First-principles data

crystal	space group	case	functional	remark	result
the reaction HiPr-amd* → iPr-amd* + H* on Al/Cu-terminated θ-CuAl2(101)	-	HiPr-amd: N,N'-diisopropylacetamidine, iPr-amd: N,N'-diisopropylacetamidinate	harmonic transition-state theory on rev-vdW-DF2	this method missed its lab check on barriers	log10 of the rate constant of the forward reaction in s⁻¹ at 200 °C 6.7; log10 of the rate constant of the forward reaction in s⁻¹ at 300 °C 7.8; log10 of the rate constant of the forward reaction in s⁻¹ at 400 °C 8.5; log10 of the backward rate constant in site⁻¹ s⁻¹ at 300 °C and unit coverages 2.7; common logarithm of the reaction probability per molecule striking the surface from the gas at 300 °C -0.1
SiH$_2$I$_2$(ad) → SiHI$_2$(ad) + H(ad) on Co/Si-terminated CoSi(100) precovered with 5.1 × 10¹⁴ I atoms/cm²	-	periodic surface cell of 1.17 square nanometres	rev-vdW-DF2	this method missed its lab check on clean surfaces' barriers; it may split as it lands; the layer rearranges into a higher form than its reference, and a lower one may exist; the search may have missed a lower arrangement of the layer	activation barrier relative to the adsorbed reactant 0.33 eV
otherwise H-covered Ge(001)-2×1	-	reaction SiH3Cl(g) → SiH2Cl* + H* (dissociative adsorption; SiH2Cl goes to the Ge atom and H to the Sn atom) at the two atoms of one dimer (bare Ge and bare Sn), 2.56 nm² cell	rev-vdW-DF2//r2SCAN+rVV10	r2SCAN+rVV10 missed its lab check on barriers	energy barrier measured from the adsorbed state 0.98 eV; saddle-point energy relative to the separated reactants 0.56 eV; activation energy for the back reaction 1.55 eV; energetic span δE, max(E$_j$ − E$_i$) with state j after state i 0.98 eV
reactant complex of the gas-phase abstraction Cu(P(CH3)3)(acac) + Cl → Cu(CH3C(O)CHC(CH2)O)(P(CH3)3) + HCl	-	doublet; acac: acetylacetonate	r2SCAN-D4//ωB97X-D3(BJ)	not checked against measurements	enthalpy change from the free reactants at 298 K -251.7 kJ/mol
Pca2₁ Hf$_{0.5}$Zr$_{0.5}$O$_2$ with Si on 3.12% and Ce on 3.12% of the cation sites	-	zero external stress, one Hf$_{15}$Zr$_{15}$SiCeO$_{64}$ SQS supercell, one domain, index 1 for the long axis and 3 for the polar axis, pointing along P relative to fluorite	DFT (r2SCAN)	not checked against measurements	stiffness coefficient C44 87 GPa; stiffness coefficient C55 83 GPa; stiffness coefficient C66 118 GPa
molybdenum mononitride	Pnma, no. 62	Sn atom occupying a N lattice site	RPBE on r2SCAN geometries	not checked against measurements; the perfect host can distort, which makes this less sure	E$_{sol}$(Sn) vs. bulk Sn and N$_2$ 8.34 eV
Al-substituted ZnTe (F-43m, Zn-site dopant fraction 6.25%, dopant concentration 1.1×10²¹ cm⁻³)	-	regular array of uncharged dopant atoms, r2SCAN+rVV10-optimized cell of the undoped host, spin-orbit effects omitted	DFT (r2SCAN)	not checked against measurements	doping-induced valence band edge shift (aligned at the host cores) -0.100 eV; valence-band-edge spectral weight after doping 97 %; proportion of the VBM wavefunction residing on Al 0.2 %; doping-induced conduction band edge shift (aligned at the host cores) -0.110 eV; Bloch spectral weight of the CB edge 97 %; Al character of the CBM 5.1 %
a 6-atom Nb cluster on Si(111), with one CH3 on each top Si atom	-	lowest form found, unreacted with the surface	r2SCAN+rVV10	this method missed its lab check; an atom lies within the surface; may include a change of the surface itself; includes the cost of raising sunken adatoms to the surface; rests on an intact structure that is metastable against reacting with the surface	energy per atom to break the cluster up completely into isolated adatoms on the surface 1.05 eV; energy required to detach a single atom from the cluster onto the bare surface as an isolated adatom 2.28 eV
α-aluminium oxide	-	C atom occupying an Al lattice site neighboring a Cl atom occupying an O lattice site, charge +1, C1 symmetry, local vibrational mode: the 3rd highest of 3	HSE06 at r2SCAN's lattice	its lab check passed, but had no case like this; may lie within the host's longitudinal optical band	wave number within the harmonic approximation 948 1/cm
Si–N bond scission in SiF$_3$-N(CH$_3$)SiH$_3$, a molecular model of SiCN, via acidic hydrolysis with H$_3$O⁺ in water	-	3 extra explicit H2O, [etchant] = 1 M, associative pathway	LC-ωPBE-D3(BJ)/SMD//B3LYP-D4	this method missed its lab check; no saddle was found, so a constrained structure stands in for it	free energy of the Si–O bond-forming transition state TS1 relative to the isolated reactants at 25 °C 60.5 kJ/mol; ΔG‡ of TS4 (Si–N bond scission) measured from the separated reactants at 25 °C 27.4 kJ/mol
amorphous In-Ga-O with In:Ga = 3:1	-	In atom (bonded to 5 O; 3.56 Å from the defect) at an O vacancy holding two H (charge +2; as one H on metal and a hydroxyl; the missing O was bonded to 3 In and 1 Ga; nearest metals In at 2.1 Å, Ga at 2.2 Å, In at 2.2 Å, In at 2.5 Å and In at 3.4 Å)	HSE06 on r2SCAN geometries	such values missed their lab check, which had only other elements; a learned potential made the glass	indium-115 quadrupolar coupling C_Q -289 MHz
monoclinic hafnium dioxide	P2$_1$/c, no. 14	Ti atom occupying a Hf lattice site neighboring interstitial N, charge 0, spin 1/2, about C1 symmetry, nucleus: O with 1 Ti at 2.04 Å and 2 Hf at 2.04 Å, 2.61 Å from the atom with the most spin	DD-PBE0 on HSE06 geometries	this charge is never the stable one; the sign means little, as η is near 1	eQV_zz/h at the ¹⁷O nucleus -1.36 MHz